Computed values

Task: estimate the HSE06 result for the Sr 3d5/2 XPS peak of orthorhombic O5 Si2 Sr1 (space group Cmce).
Answer: binding energy from the valence band top 130.08 eV

Task: estimate the HSE06 result for the In 3d5/2 XPS peak of triclinic Ga7 In1 O12 (space group P-1).
Answer: binding energy from the valence band top 439.14 eV